Calculated properties

formula & space group & system & theory & remark & result & experimental value \\
\hline
TaWS$_{4}$ & P$\bar{6}$m2, No. 187 & substitutional P impurity at the S site (PS) (next to 3 Ta), site fraction 1/16 & rev-vdW-DF2 & - & ΔE$_{sub}$ 2.19 eV & - \\
Zn$_{2}$SeTe & P3m1, No. 156 & neutral Zn vacancy (VZn) (next to 3 Se and 1 Te), 36-atom simulation cell & DFT-LDA & - & calculated largest energy gap near the Fermi level 0.922 eV; calculated gap between the highest occupied and lowest unoccupied levels 0.000 eV & undoped ZnSe0.5Te0.5 (alloy, F-43m): band gap 2.3 eV \\
Si2CGe & R3m & (11-20) surface, 6.7 Å film & MACE-MPA-0 (machine-learned potential) & - & specific surface energy 0.73 J/m² & - \\
Bi2Sb2Se3Te3 & Pm & sheet, 2 layers & PBE+D3(BJ) & doubtful & valence band maximum below the vacuum level 4.70 eV & - \\
boron monophosphide & - & substitutional Ge impurity at the B site (GeB) in a sheet, site fraction 1/16 & GGA-PBE & doubtful & valence band maximum below the vacuum level 5.01 eV & - \\
KNaF$_{2}$(11$\bar{2}$0) & R$\bar{3}$m, No. 166 & t$_{film}$ = 8.7 Å & HSE06@PBE & - & calculated direct band gap 6.757 eV & - \\
clausthalite (lead monoselenide) & - & (110) surface plane, t$_{film}$ = 6.6 Å & r2SCAN+rVV10 & - & workfunction 4.44 eV & - \\
Mo$_{4}$Se$_{5}$S$_{3}$ & Cm, No. 8 & atomically thin sheet, 2 layers thick & PET-MAD-S 1.6+D3(BJ) (machine-learned potential) & - & cleaving energy 0.45 J/m² & - \\
W$_{2}$MoN$_{3}$(11$\bar{2}$0) & P$\bar{6}$m2, No. 187 & t$_{film}$ = 7.1 Å & r²SCAN & - & workfunction 4.52 eV & - \\
monoclinic lithium metaborate & - & substitutional Cl impurity at the O site (ClO) (4-fold site), site fraction 1/16 & SCAN & - & total spin moment m$_{s}$ of the cell 1 μ_B; largest on-site spin moment 0.277 μ_B & - \\
CsLi$_{2}$Cl$_{3}$ & Cmcm, No. 63 & substitutional Cd impurity at the Li site (CdLi), site fraction 1/8 & SevenNet-0 (machine-learned potential) & doubtful: it relaxed to a cell whose proportions differ from the given one's by over 8% & ΔE$_{sub}$ 2.39 eV & - \\
Ag4Al & R-3m & In substituting for Ag (next to 9 Ag and 3 Al), 25% In & r²SCAN & - & average DOS within approximately ±0.4 eV of the Fermi level 0.283 states/eV per atom & - \\
InAs & Pa-3 & (001) surface, 11.1 Å film & r2SCAN+D4 & - & electron affinity (EA) 4.39 eV & InAs (F-43m): electron affinity 4.9 eV (300 K) \\
cubic lithium zinc antimonide & - & - & HSE06@PBE & - & calculated energy band gap 1.38 eV & - \\
breithauptite (nickel monoantimonide) & P6$_{3}$/mmc, No. 194 & - & GGA-PBE & - & average DOS within approximately ±0.2 eV of the Fermi level 0.542 states/eV per atom; Fermi-surface average of v$_{F}$ 5.927 10⁵ m/s & - \\
Ta$_{2}$ZnS$_{4}$ & P$\bar{3}$m1, No. 164 & atomically thin sheet, 1-layer-thick film & r²SCAN & - & valence band maximum below the vacuum level 5.56 eV & - \\
TiVO$_{4}$(010) & Cmmm, No. 65 & t$_{film}$ = 13.0 Å & RPBE & - & workfunction 5.18 eV & - \\
Bi$_{2}$Se$_{2}$IBr & Pmn2$_{1}$, No. 31 & - & MS2 & doubtful: it relaxed to a cell whose proportions differ from the given one's by over 8% & atomic volume 33.1 Å^3/atom & - \\
Cs5KCl6 & C2/m & - & DFT-LDA & - & reciprocal of the direction-averaged inverse hole effective mass 1.102 mₑ; Voigt–Reuss–Hill shear modulus 14.16 GPa; E$_{Hill}$ 35.77 GPa; highest Γ-point phonon frequency of the simulation cell 151.1 cm⁻¹; enthalpy of mixing ΔH$_{mix}$ from the Pm$\bar{3}$m end members KCl and CsCl 15.22 meV per atom; VRH Poisson's ratio 0.264 & - \\
Ga$_{2}$AlP$_{2}$As & P3m1, No. 156 & substitutional Se impurity at the As site (SeAs), site fraction 1/4 & GGA-PBEsol & - & a 3.918 Å; cell length c 9.577 Å; mean dopant–neighbour distance over the 4 closest atoms 2.527 Å; change in cell volume per atom 0.918 % & - \\
CdMgSn$_{2}$O$_{6}$ & R3, No. 146 & - & PBE+D3(BJ) & - & atomic volume 12.5 Å^3/atom & - \\
PtSSe & - & atomically thin sheet & GGA-PBEsol & - & a 3.614 Å; mean nearest-neighbour distance 2.426 Å; thickness between the outermost atoms 2.519 Å; average distance from S to its 3 nearest neighbors 2.403 Å & - \\
dilithium oxide(111) & Fm$\bar{3}$m, No. 225 & t$_{film}$ = 10.5 Å & r²SCAN & - & valence band maximum below the vacuum level 4.10 eV & - \\
WMoSe$_{3}$Te & P3m1, No. 156 & neutral Se vacancy (VSe) (site 6 of 6), relative to the pure elements, supercell of 36 atoms & vdW-DF & doubtful: it includes the strain energy of another functional's geometry & formation energy E$_{f}$ 2.57 eV & - \\